Calculated properties

Si(100)-(2×1):OH,H (one pair per dimer, OH confined to one side of the dimer row), full inhibitor layer of aniline (bound by aniline → C6H6N* + H*, opening a bond of the surface), 1.18 nm² supercell, coverage of 2.5 molecules/nm² by optB88-vdW//r²SCAN+rVV10 (remark: r2SCAN+rVV10 missed its lab check on layers' densities and losses; this layer may not form) -> mean ΔE<sub>rxn</sub> per molecule -0.95 eV, reaction energy for refilling the vacancy left by the most weakly bound molecule -0.79 eV
clean Cu(100) surface after uptake of 11.8 Cl atoms/nm², removal of one surface atom as Cu(g), lateral cell area of 1.01 nm² by RPBE//r²SCAN+rVV10 (remark: not checked against measurements; a rebuilt layer, which a real surface needn't reach; an upper bound) -> energy cost of removal at the easiest site found, with any ligands abstracted from the surface 4.20 eV
polar orthorhombic (Pca21) Hf0.5Zr0.5O2 with Si on 6.25% of the cation sites, (111) film at -1% biaxial strain, one quasi-random Hf15Zr15Si2O64 cell, single domain, axis 1 the long one and 3 along the polarization as counted from fluorite by DFT (LDA) (remark: not checked against measurements) -> elastic constant C<sub>11</sub> 363 GPa, elastic constant C<sub>22</sub> 390 GPa, elastic constant C<sub>33</sub> 385 GPa, elastic constant C<sub>23</sub> 144 GPa, elastic constant C<sub>13</sub> 125 GPa, elastic constant C<sub>12</sub> 153 GPa
gas-phase dissociative ionization e⁻ + MoCpCl(CO)3 → MoCpCl(CO)2 + CO⁺ + 2 e⁻ by PBE0-D3(BJ)//ωB97X-D3(BJ) (remark: not checked against measurements; a ground state's spin is unsure) -> thermochemical threshold E<sub>th</sub>(0 K) 15.36 eV